Simulation summary

[transition-state theory on HSE06-D3(BJ)//r²SCAN+rVV10] aminated monoclinic HfO2(001), with 3.8 bridging NH2 and 3.8 bridging OH per nm², reaction NH2* + aniline → NHPh* + NH3, 1.06 nm² cell, gas at 10 Pa (remark: r2SCAN+rVV10 missed its lab check on sticking probabilities; the slab has a lower form): Arrhenius activation energy of the reaction from the adsorbed state (250 °C) = 0.80 eV, log10 of the rate constant of the reaction from the adsorbed state in s⁻¹ (250 °C) = 5.3, log10 of the reverse rate constant in s⁻¹ (250 °C) = 12.3, log10 of the reaction probability per collision (250 °C) = -3.2
[transition-state theory on optB88-vdW//r²SCAN+rVV10] Cu2O(100) with 5.6 bridging OH/nm² (model of native copper oxide), reaction [C2H5O]* + Hf(NMe2)4 → NMe2* + [C2H5O]Hf(NMe2)3 (Hf(NMe2)4 = tetrakis(dimethylamido)hafnium) at a full inhibitor layer of ethanol (bound by EtOH + OH* → C2H5O* + H2O; 5.6 per nm²), 1.43 nm² cell, gas at 10 Pa (remark: not checked against measurements; a higher saddle may lie on the way; from a constrained structure, not a true saddle; with estimated vibrations): Arrhenius activation energy of the reaction from the adsorbed state (250 °C) = 2.21 eV, log10 of the rate constant of the reaction from the adsorbed state in s⁻¹ (250 °C) = -11.4, log10 of the reaction probability per collision (250 °C) = -24.0
[transition-state theory on rev-vdW-DF2//r²SCAN+rVV10] clean ruthenium (0001) surface, reaction Ru(EtCp)2 → C14H17Ru* + H* (by C-H scission; Ru(EtCp)2 = bis(ethylcyclopentadienyl)ruthenium) at a full inhibitor layer of benzotriazole (bound by benzotriazole → C6H5N3*; 1.9 per nm²), 1.57 nm² cell, gas at 10 Pa (remark: not checked against measurements; with estimated vibrations): Arrhenius activation energy of the reaction from the adsorbed state (250 °C) = 0.26 eV, log10 of the rate constant of the reaction from the adsorbed state in s⁻¹ (250 °C) = 10.4, log10 of the reverse rate constant in s⁻¹ (250 °C) = 9.2, log10 of the reaction probability per collision (250 °C) = -0.2
[transition-state theory on HSE06-D3(BJ)//r²SCAN+rVV10] amorphous TiO2 with 4.1×10¹⁴ OH/cm², reaction O-H* + Ru(tmm)(CO)3 → O-Ru(CO)3(tmm·H)* (Ru(tmm)(CO)3 = tricarbonyl(trimethylenemethane)ruthenium) at a full inhibitor layer of trimethoxy(propyl)silane (bound by Si(nPr)(OMe)3 + H* → SiC5H13O2* + CH4O; 2.0 per nm²), less one molecule per cell,, 1.46 nm² cell, gas at 10 Pa (remark: not checked against measurements; one patch of a glass that a learned potential made; with estimated vibrations): Arrhenius activation energy of the reaction from the adsorbed state (250 °C) = 1.34 eV, log10 of the rate constant of the reaction from the adsorbed state in s⁻¹ (250 °C) = -0.4, log10 of the reverse rate constant in s⁻¹ (250 °C) = 1.9, log10 of the forward rate per site in s⁻¹, ignoring the reverse reaction (250 °C) = -6.0
[transition-state theory on rev-vdW-DF2//r²SCAN+rVV10] Si(100)-(2×1) with two H per dimer, one on each dimer atom, reaction Si-H* + Ru(EtCp)2 → Si-Ru(EtCp)* + EtCpH (Ru(EtCp)2 = bis(ethylcyclopentadienyl)ruthenium) at a full inhibitor layer of butylphosphonic acid (bound by BuPO3H2 + H* → PC4H10O3* + H2; 5.1 per nm²), 1.18 nm² cell, gas at 10 Pa (remark: not checked against measurements; a surface atom is drawn up, over an unknown barrier; from a constrained structure, not a true saddle; its electronic state is in doubt; other bonds change too; with estimated vibrations): Arrhenius activation energy of the reaction from the adsorbed state (250 °C) = 5.83 eV, log10 of the rate constant of the reaction from the adsorbed state in s⁻¹ (250 °C) = -44.8, log10 of the reaction probability per collision (250 °C) = -58.8
[transition-state theory on ωB97M-V//r²SCAN+rVV10] amorphous Al2O3 with 7.2×10¹⁴ OH/cm², reaction O-H* + SiMe3(NMe2) → O-SiMe3* + HNMe2 (SiMe3(NMe2) = (dimethylamino)trimethylsilane), 1.11 nm² cell, gas at 10 Pa (remark: r2SCAN+rVV10 missed its lab check on sticking probabilities; a higher saddle may lie on the way; one patch of a glass that a learned potential made; the saddle may be that of another motion; the slab has a lower form): Arrhenius activation energy of the reaction from the adsorbed state (250 °C) = 0.88 eV, log10 of the rate constant of the reaction from the adsorbed state in s⁻¹ (250 °C) = 4.6, log10 of the reverse rate constant in s⁻¹ (250 °C) = 12.9, log10 of the reaction probability per collision (250 °C) = -4.5
[transition-state theory on r²SCAN+rVV10] clean tungsten (110) surface, reaction [C2H6N]* + HfCp2Me2 → Me* + [C2H6N]Hf(C5H5)2Me (HfCp2Me2 = bis(cyclopentadienyl)dimethylhafnium) at a full inhibitor layer of bis(dimethylamino)dimethylsilane (bound by SiMe2(NMe2)2 → SiC4H12N* + C2H6N*; 1.3 per nm²), 1.48 nm² cell, gas at 10 Pa (remark: not checked against measurements; with estimated vibrations): Arrhenius activation energy of the reaction from the adsorbed state (250 °C) = 1.85 eV, log10 of the prefactor of the reaction from the adsorbed state in s⁻¹ (250 °C) = 10.0, log10 of the rate constant of the reaction from the adsorbed state in s⁻¹ (250 °C) = -7.9, log10 of the reverse rate constant in s⁻¹ (250 °C) = -5.8, Arrhenius activation energy of desorption of the gaseous product (250 °C) = 1.01 eV, log10 of the prefactor of desorption of the gaseous product in s⁻¹ (250 °C) = 21.3
[transition-state theory on rev-vdW-DF2//r²SCAN+rVV10] TiN (100), bare, reaction [C4H9S]* + Mo(C6H6)2 → [C4H9S]Mo(C6H6)* + C6H6 at a full inhibitor layer of butanethiol (bound by BuSH → C4H9S* + ½ H2; 5.6 per nm²), 1.78 nm² cell, gas at 10 Pa (remark: not checked against measurements; from a constrained structure, not a true saddle; its electronic state is in doubt; the reference layer relaxed to a lower form; with estimated vibrations): Arrhenius activation energy of the reaction from the adsorbed state (250 °C) = 5.93 eV, log10 of the rate constant of the reaction from the adsorbed state in s⁻¹ (250 °C) = -44.4
[transition-state theory on HSE06-D3(BJ)//r²SCAN+rVV10] a-Si3N4 surface bearing 4.3 NH2 groups and 4.3 NH groups per nm², reaction [C5H7O2]* + HfCp2Cl2 → Cl* + [C5H7O2]Hf(C5H5)2Cl (HfCp2Cl2 = dichlorobis(cyclopentadienyl)hafnium) at a full inhibitor layer of acetylacetone (enol) (bound by Hacac + NH2* → C5H7O2* + NH3; 3.4 per nm²), 1.16 nm² cell, gas at 10 Pa (remark: not checked against measurements; from a constrained structure, not a true saddle; its edge-sharing tetrahedra may be unusually reactive; one patch of a glass that a learned potential made; the slab has a lower form; with estimated vibrations): Arrhenius activation energy of the reaction from the adsorbed state (250 °C) = 5.85 eV, log10 of the rate constant of the reaction from the adsorbed state in s⁻¹ (250 °C) = -45.0, log10 of the reaction probability per collision (250 °C) = -55.9
[transition-state theory on r²SCAN+rVV10] amorphous SiO2 with 4.1×10¹⁴ OH/cm², reaction [CO2]H* + RuO4 → [CO2]ORuO2(OH)* at a full inhibitor layer of HCOOH (bound by HCOOH + OH* → CHO2* + H2O; 4.1 per nm²), less one molecule per cell,, 1.45 nm² cell, gas at 10 Pa (remark: not checked against measurements; one patch of a glass that a learned potential made; the reference layer relaxed to a lower form; the slab has a lower form; with estimated vibrations): Arrhenius activation energy of the reaction from the adsorbed state (250 °C) = 0.79 eV, log10 of the prefactor of the reaction from the adsorbed state in s⁻¹ (250 °C) = 11.8, log10 of the rate constant of the reaction from the adsorbed state in s⁻¹ (250 °C) = 4.1, log10 of the reverse rate constant in s⁻¹ (250 °C) = -6.0, log10 of the reaction probability per collision (250 °C) = -5.4
[transition-state theory on r²SCAN+rVV10] hydroxylated m-ZrO2(-111) with 4.5 × 10¹⁴ bridging OH/cm², reaction O-H* + MoO2Cl2 → O-MoO2Cl* + HCl at a full inhibitor layer of butanethiol (bound by BuSH + OH* → C4H9S* + H2O; 3.0 per nm²), less one molecule per cell,, 1.33 nm² cell, gas at 10 Pa (remark: not checked against measurements; from a constrained structure, not a true saddle; the products lie above the transition state; with estimated vibrations): Arrhenius activation energy of the reaction from the adsorbed state (400 °C) = 1.43 eV, log10 of the prefactor of the reaction from the adsorbed state in s⁻¹ (400 °C) = 13.2, log10 of the rate constant of the reaction from the adsorbed state in s⁻¹ (400 °C) = 2.5, log10 of the reaction probability per collision (400 °C) = 0.0
[transition-state theory on optB88-vdW//r²SCAN+rVV10] bare C54-TiSi2(001), reaction [C4H9S]* + Hf(NMe2)4 → NMe2* + [C4H9S]Hf(NMe2)3 (Hf(NMe2)4 = tetrakis(dimethylamido)hafnium) at a full inhibitor layer of butanethiol (bound by BuSH → C4H9S* + H*; 5.1 per nm²), less one molecule per cell,, 1.57 nm² cell, gas at 10 Pa (remark: not checked against measurements; from a constrained structure, not a true saddle; the slab has a lower form; the true top may be higher; with estimated vibrations): Arrhenius activation energy of the reaction from the adsorbed state (250 °C) = 2.51 eV, log10 of the rate constant of the reaction from the adsorbed state in s⁻¹ (250 °C) = -16.0, log10 of the reaction probability per collision (250 °C) = -26.4
[transition-state theory on r²SCAN+rVV10] amorphous MoO3 with 4.1 OH/nm² (model of the native oxide on Mo), reaction O-H* + MoO2Cl2 → O-MoO2Cl* + HCl at a full inhibitor layer of (dimethylamino)trimethylsilane (bound by SiMe3(NMe2) + H* → SiC3H9* + C2H7N; 2.7 per nm²), 1.46 nm² cell, gas at 10 Pa (remark: not checked against measurements; a surface atom is drawn up, over an unknown barrier; from a constrained structure, not a true saddle; one patch of a glass that a learned potential made; the products lie above the transition state; with estimated vibrations): Arrhenius activation energy of the reaction from the adsorbed state (400 °C) = 0.32 eV, log10 of the prefactor of the reaction from the adsorbed state in s⁻¹ (400 °C) = 13.2, log10 of the rate constant of the reaction from the adsorbed state in s⁻¹ (400 °C) = 10.8, log10 of the reaction probability per collision (400 °C) = -3.7
[transition-state theory on rev-vdW-DF2//r²SCAN+rVV10] bare Cu(111), reaction [C6H6N]* + CoCp2 → C5H5* + [C6H6N]Co(C5H5) (CoCp2 = bis(cyclopentadienyl)cobalt) at a full inhibitor layer of aniline (bound by aniline → C6H6N* + ½ H2; 5.4 per nm²), 1.48 nm² cell, gas at 10 Pa (remark: not checked against measurements; a surface atom is drawn up, over an unknown barrier; an inhibitor lifts off the surface, over an unknown barrier; from a constrained structure, not a true saddle; with estimated vibrations): Arrhenius activation energy of the reaction from the adsorbed state (250 °C) = 3.12 eV, log10 of the rate constant of the reaction from the adsorbed state in s⁻¹ (250 °C) = -18.9, log10 of the reaction probability per collision (250 °C) = -30.5
[transition-state theory on optB88-vdW//r²SCAN+rVV10] clean platinum (111) surface, reaction Hf(NMe2)4 → C8H23HfN4* + H* (by C-H scission; Hf(NMe2)4 = tetrakis(dimethylamido)hafnium) at a full inhibitor layer of 3-hexyne (bound by hexyne → C6H9* + ½ H2; 3.0 per nm²), less one molecule per cell,, 1.67 nm² cell, gas at 10 Pa (remark: not checked against measurements; with estimated vibrations): Arrhenius activation energy of the reaction from the adsorbed state (250 °C) = 0.46 eV, log10 of the rate constant of the reaction from the adsorbed state in s⁻¹ (250 °C) = 4.8, log10 of the reverse rate constant in s⁻¹ (250 °C) = 8.4, log10 of the reaction probability per collision (250 °C) = -3.4
[transition-state theory on rev-vdW-DF2//r²SCAN+rVV10] amorphous Ta2O5 with 4.7 OH per nm², reaction O-H* + Ru(EtCp)(NC4H4) → O-Ru(EtCp)* + pyrrole (Ru(EtCp)(NC4H4) = (ethylcyclopentadienyl)(pyrrolyl)ruthenium), 1.27 nm² cell, gas at 10 Pa (remark: this method missed its lab check on sticking probabilities; a lower path may exist; one patch of a glass that a learned potential made; the slab has a lower form): Arrhenius activation energy of the reaction from the adsorbed state (250 °C) = 1.13 eV, log10 of the rate constant of the reaction from the adsorbed state in s⁻¹ (250 °C) = 2.1, log10 of the reverse rate constant in s⁻¹ (250 °C) = 10.0, log10 of the reaction probability per collision (250 °C) = -2.1
[transition-state theory on r²SCAN+rVV10] clean molybdenum (110) surface, reaction Mo(NtBu)2(NMe2)2 → Mo(NtBu)2(NMe2)* + NMe2* (Mo(NtBu)2(NMe2)2 = bis(tert-butylimido)bis(dimethylamido)molybdenum) at a full inhibitor layer of butanal (bound by butanal → C4H7O* + ½ H2; 5.9 per nm²), 1.54 nm² cell, gas at 10 Pa (remark: not checked against measurements; a structure isn't fully relaxed; from a constrained structure, not a true saddle; with estimated vibrations): Arrhenius activation energy of the reaction from the adsorbed state (250 °C) = 5.25 eV, log10 of the prefactor of the reaction from the adsorbed state in s⁻¹ (250 °C) = 8.5, log10 of the rate constant of the reaction from the adsorbed state in s⁻¹ (250 °C) = -42.0, log10 of the reaction probability per collision (250 °C) = -56.1
[transition-state theory on r²SCAN+rVV10] clean cobalt (0001) surface, reaction AcOH → OAc* + H* (by O-H scission; AcOH = acetic acid), 0.84 nm² cell, gas at 10 Pa (remark: this method missed its lab check on sticking probabilities): Arrhenius activation energy of the reaction from the adsorbed state (250 °C) = 0.10 eV, log10 of the prefactor of the reaction from the adsorbed state in s⁻¹ (250 °C) = 12.6, log10 of the rate constant of the reaction from the adsorbed state in s⁻¹ (250 °C) = 11.7, log10 of the reverse rate constant in s⁻¹ (250 °C) = 2.7, log10 of the reaction probability per collision (250 °C) = 0.0
[transition-state theory on rev-vdW-DF2//r²SCAN+rVV10] 4H-SiC(0001) surface with one OH group bonded to each topmost Si, reaction O-H* + Ru(EtCp)2 → O-Ru(EtCp)* + EtCpH (Ru(EtCp)2 = bis(ethylcyclopentadienyl)ruthenium), 0.98 nm² cell, gas at 10 Pa (remark: this method missed its lab check on sticking probabilities; a higher saddle may lie on the way; crowded by its periodic images; on the hexagonally stacked one of this polytype's two terraces; the saddle covers only part of the step): Arrhenius activation energy of the reaction from the adsorbed state (250 °C) = 2.77 eV, log10 of the rate constant of the reaction from the adsorbed state in s⁻¹ (250 °C) = -15.2, log10 of the reverse rate constant in s⁻¹ (250 °C) = 10.9, log10 of the reaction probability per collision (250 °C) = -27.0